Computed values

When AlCo₄GeMn₂ (space group #123) (1 + 1 superlattice) is calculated with PBEsol+SOC, the net magnetic moment μ is 1.12 μB per atom.

We ran WC on CoNi3Se4 (space group P-43m) and found that its density of states within about 0.4 eV of the Fermi energy is 0.846 states/eV per atom, its spin polarization P close to the Fermi level is 9.86 % and its highest spin magnetic moment among all atomic sites is 1.024 Bohr magnetons.

When AlSb (space group #194) is calculated with PBEsol, the density of states within about 0.4 eV of the Fermi energy is 0.374 states/eV per atom.

We ran PBEsol on BrFRb (space group #139) and found that its CBM effective mass is 1.03 m_e.

When ordered ZnS₀.₅Se₀.₅ (space group #122) is calculated with rVV10, the calculated VBM–CBM gap is 1.41 eV.

When Br₂F₄HfRb₂ (space group #12) is calculated with HSE06, the V/N is 26.3 Å³ per atom.

When NbPdTa (space group #127) (1 + 1 superlattice) is calculated with TM, the density of states within about 0.4 eV of the Fermi energy is 0.931 states/eV per atom.

We ran HSE12s on MgYCuAs2 (space group P3m1) and found that its calculated VBM–CBM gap is 0.84 eV.

We ran r²SCAN on Al₂In₂NPSb₂ (space group #25) (1 + 1 superlattice) and found that its average nearest-neighbor distance around N (CN = 4) is 2.202 Å.

When AuPdTa₅V (space group #25) (1 + 1 superlattice) is calculated with LDA, the density of states within about 0.4 eV of the Fermi energy is 1.158 states/eV per atom and the highest spin magnetic moment among all atomic sites is 0.000 Bohr magnetons.

We ran SevenNet-0 (machine-learned potential) on U2SbAsSe2 (space group P-4m2) (1 + 1 superlattice) and found that its bulk modulus B is 77 GPa.

We ran PBEsol on O₄SnTi (space group #29) (2 + 2 superlattice) and found that its photon energy at which the absorption coefficient reaches 10 μm⁻¹ is 3.052 eV, its spectral reflectance at 589 nm is 20.85 %, its real refractive index (589 nm) is 2.680, its Im(ñ) at 589 nm is 0.000, its real refractive index (193 nm) is 2.146 and its Im(ñ) at 193 nm is 0.996.

We ran r²SCAN on Ni₃V (space group #59) and found that its E_form is -0.22 eV/atom.

When AlCoFeGaIr₂Mn₂ (space group #25) (1 + 1 superlattice) is calculated with PBEsol, the density of states within about 0.4 eV of the Fermi energy is 0.672 states/eV per atom, the spin polarization P close to the Fermi level is 81.14 % and the highest spin magnetic moment among all atomic sites is 2.903 Bohr magnetons.

We ran HSE06 on Zn2In2As2SeS (space group Pm) (2 + 2 superlattice) and found that its V/N is 25.3 Å³ per atom.

We ran HSE06+BSE on SiGeO4 (space group P21) (4 + 4 superlattice) and found that its binding energy E_b of the lowest-energy direct exciton is 1.319 eV and its RI at 589 nm (incl. excitons) is 1.647.